Calculated properties

formula, space group, method, remark, excess enthalpy over a mechanical mixture of Pm-3m BaNbO3 and Pm-3m BaSnO3 [meV/atom]
Ba2NbSnO6, Fm-3m, DFT (LDA), doubtful: the cell and its end members may not have kept one structure, 83.27